Simulation summary

trigonal In₂Te(0001) slab in P3̄m1, 22.1 Å thin film / r²SCAN+SOC / surface energy σ 0.31 J/m^2
tetragonal AlMg₂Pt₄Si₃ in P4̄m2, Si_Mg⁰, 40-atom supercell, referenced to the pure elements / SCAN+rVV10 (remark: doubtful: it includes the strain energy of another functional's geometry) / formation enthalpy 2.51 eV